Simulation summary

[hybrid DFT (HSE06)] hexagonal magnesium boron nitride, palladium-on-magnesium substitution (Pd_Mg) (3-fold site), 1 in every 24 substituted: substitution energy = 3.61 eV
[hybrid DFT (HSE06)] cubic perovskite BaNbO₃ in Pm-3m, calcium-on-barium substitution (Ca_Ba), 1 in every 8 substituted (remark: doubtful): density of states within about 0.4 eV of the Fermi level = 0.246 states/eV per atom
[AM05] hexagonal Zr₃Ta₂Ge₃ in P6₃/mcm, neutral tantalum-site vacancy (V_Ta), 32-atom cell, μ_i = μ_i(pure element) (remark: doubtful: it includes the strain energy of another functional's geometry): formation energy = 2.20 eV
[r2SCAN+D3(BJ)] monoclinic HfPt₂S₃Se₃ in Cm, atomically thin sheet, 3 ML: mean electron effective mass = 0.77 m_e
[AM05] orthorhombic Pb₃Zr₂TiO₉ in Amm2, neutral lead-site vacancy (V_Pb) (site 2 of 2), supercell of 30 atoms: calculated widest gap near the Fermi level = 3.010 eV, calculated gap between filled and empty levels = 0.000 eV
[hybrid DFT (HSE06)] (010)-oriented monoclinic Ni₂AuAgSn₄ surface in C2/m, 6.1-Å-thick slab: density of states within about 0.2 eV of the Fermi level = 0.378 states/eV per atom
[MACE-MPA-0 (machine-learned potential)] monoclinic VMo₃Ge₅Si₃ in Pm, tin-on-germanium substitution (Sn_Ge) (site 1 of 5), 1 in every 10 substituted: substitution energy = 0.88 eV
[PET-MAD-S 1.6 (machine-learned potential)] (11-20)-oriented trigonal Mg₂B surface in P-3m1, 9.4-Å-thick slab: surface energy = 1.20 J/m2
[HISS] trigonal Zr₂TiNb₃N₆ in P3m1: density of states within about 0.4 eV of the Fermi level = 0.260 states/eV per atom
[hybrid DFT (HSE06)] (100)-oriented tetragonal U₂Ir₂In surface in P4/mbm, 7.6-Å-thick slab: density of states within about 0.2 eV of the Fermi level = 0.409 states/eV per atom, spin polarisation near the Fermi level = 34.42 %, largest spin moment on one atom = 2.218 μB
[DFT (PBEsol)] Nb3W4Mo4 in C2/m, (110) surface, 8.9 Å film: calculated band gap = 0.00 eV
[MACE-MPA-0 (machine-learned potential)] tetragonal MgZrIn₆ in P4/mmm, silver-on-magnesium substitution (Ag_Mg), 1 in every 4 substituted: substitution energy = 0.45 eV
[PET-OMAD-S (machine-learned potential)] monoclinic ordered Hf₁.₇₅Ti₀.₂₅Sn in C2/m: volume = 20.6 Å³/atom
[DFT (r2SCAN)] monoclinic Pd₂Cu₃Ag₂ in Cm: volume = 14.2 Å³/atom
[MACE-MPA-0+D3(BJ) (machine-learned potential)] (11-20)-oriented rhombohedral Al₄NP₃ surface in R3m, 9.2-Å-thick slab: surface energy = 0.80 J/m2
[r2SCAN+rVV10] rhombohedral MgNi₂IrO₆ in R3, neutral interstitial argon (Arᵢ), supercell of 40 atoms (remark: doubtful): net spin moment of the cell = 6 μB, largest spin moment on one atom = 1.329 μB